Simulation summary

| formula | symmetry | method | result |
|---|---|---|---|
| ScPd₂Sb | Fm3̄m | r2SCAN meta-GGA | Pd–Sb nearest-neighbor distance 2.84 Å; Sc–Pd nearest-neighbor distance 2.84 Å |
| KCdSb | Pnma | r2SCAN+rVV10 | Cd–Sb nearest-neighbor distance 2.94 Å; K–Cd nearest-neighbor distance 3.45 Å |
| ordered ScAs₀.₇₅P₀.₂₅ | Cmmm | r2SCAN meta-GGA | Sc–P nearest-neighbor distance 2.69 Å; Sc–As nearest-neighbor distance 2.72 Å |
| PdAu3Ga2 | C2/m | r2SCAN meta-GGA | Au–Ga nearest-neighbor distance 2.55 Å; Pd–Ga nearest-neighbor distance 2.55 Å |
| Pd2RhSe2 | Ibam | r2SCAN meta-GGA | Rh–Se nearest-neighbor distance 2.45 Å; Pd–Se nearest-neighbor distance 2.46 Å |
| ScMg4Pt15 | P4/mmm | r2SCAN meta-GGA | Mg–Pt nearest-neighbor distance 2.77 Å; shortest Pt–Pt bond length 2.78 Å; Sc–Pt nearest-neighbor distance 2.79 Å |
| Tl4NpO5 | I4/m | r2SCAN+U | Np–O nearest-neighbor distance 2.03 Å; Tl–O nearest-neighbor distance 2.53 Å |
| Sc3CoIr2 | P-3m1 | r2SCAN meta-GGA | Sc–Co nearest-neighbor distance 2.74 Å; Sc–Ir nearest-neighbor distance 2.75 Å |
| La3Mg3IrPt2 | P-62m | r2SCAN meta-GGA | Mg–Ir nearest-neighbor distance 2.75 Å; Mg–Pt nearest-neighbor distance 2.98 Å; La–Ir nearest-neighbor distance 3.10 Å |
| TiTa₃Cr₈ | P3m1 | r2SCAN meta-GGA | shortest Cr–Cr bond length 2.38 Å; Ta–Cr nearest-neighbor distance 2.82 Å; Ti–Cr nearest-neighbor distance 2.83 Å |
| C₁₆H₁₂CoN₈ | P1̄ | r2SCAN+rVV10 | N–H nearest-neighbor distance 1.02 Å; C–H nearest-neighbor distance 1.08 Å; C–N nearest-neighbor distance 1.17 Å; shortest C–C bond length 1.38 Å; Co–N nearest-neighbor distance 2.06 Å |
| Sc₃FeAl₃Sn₂ | P6̄2m | r2SCAN meta-GGA | Fe–Al nearest-neighbor distance 2.56 Å; Sc–Fe nearest-neighbor distance 2.67 Å; Al–Sn nearest-neighbor distance 2.81 Å |
| Rh4IrZn | Pmmm | r2SCAN meta-GGA | shortest Rh–Rh bond length 2.63 Å; Rh–Zn nearest-neighbor distance 2.67 Å; Rh–Ir nearest-neighbor distance 2.69 Å |
| ZnBeSi₂O₆ | Ibam | r2SCAN meta-GGA | Si–O nearest-neighbor distance 1.62 Å; Be–O nearest-neighbor distance 1.63 Å; Zn–O nearest-neighbor distance 1.96 Å |
| Sr₃AgSn₃ | C2/m | r2SCAN meta-GGA | Ag–Sn nearest-neighbor distance 2.86 Å; shortest Sn–Sn bond length 2.92 Å; Sr–Sn nearest-neighbor distance 3.41 Å |
| C13H18O6 | C2 | r2SCAN+rVV10 | C–H nearest-neighbor distance 1.08 Å; C–O nearest-neighbor distance 1.21 Å; shortest C–C bond length 1.34 Å |